Computed values

We ran r2SCAN+rVV10 on the band of the bend of OH bonded to Si (mixed with the motion of the slab's own bonds; Si-O stretch of OH bonded to Si; the lower in wavenumber of 2 such; 2 modes per cell) at the reacting site after the step O-HfCl3* + HCOOH → O-HfCl2(O2CH)* + HCl (earlier: HfCl4 binds at O-H and loses Cl as HCl) on α-cristobalite SiO2(101) slab bearing 4.9 single silanols (≡Si-OH) per square nanometer of surface (computational cell 1.6 nm² in area) (remark: such values missed their lab check in r2SCAN+rVV10; the product may have lower forms; less sure, as it couples to atoms that were held) and found that its intensity-weighted average harmonic wavenumber is 868 cm⁻¹.

When a C atom (in C6H4N3; bonded to N and 2 C; one of 2 alike) of reacted benzotriazole (split into C6H4N3 (on Hf) and H (on O)) on clean m-HfO2(-111) (adsorption density 0.76 nm⁻²) is calculated with r2SCAN ΔSCF on r2SCAN+rVV10 geometries (remark: its lab check passed, but had no case like this; other products may be lower), the C 1s core-level binding energy (CLBE, from the surface's pre-adsorption vacuum level, aligned to one measured peak) is 290.25 eV.

When the reaction P(SiH3)3(g) + Cl* → P(SiH3)2* + SiH3Cl(g) (exchange with a surface group; the two bonds swap partners) at a surface Si atom on Cl/Si(001)-(2×1) surface (simulation box cross-sectional area: 2.36 nm2) is calculated with transition-state theory on rev-vdW-DF2//r2SCAN+rVV10 (remark: not checked against measurements), the log10 of the reaction rate per free site (s⁻¹) from the gas phase at 1 Torr and 400 °C is -8.3, the log10 of the reaction rate per free site (s⁻¹) from the gas phase at 1 Torr and 600 °C is -6.7, the log10 of the reaction rate per free site (s⁻¹) from the gas phase at 1 Torr and 800 °C is -5.6, the log10 of the reaction rate per free site (s⁻¹) from the gas phase at 1 Torr and 1000 °C is -4.8, the log10 of the rate constant (s⁻¹) for reaction from the adsorbed state at 400 °C is 0.4 and the log10 of the rate constant (s⁻¹) for reaction from the adsorbed state at 600 °C is 2.5.